La<sub>2</sub>Ru<sub>2</sub>Zn<sub>15</sub> [R-3m, No. 166] | r²SCAN | average partial charge on lanthanum by Bader partitioning 1.41 e | average partial charge on ruthenium by Bader partitioning -0.56 e | average partial charge on zinc by Bader partitioning -0.11 e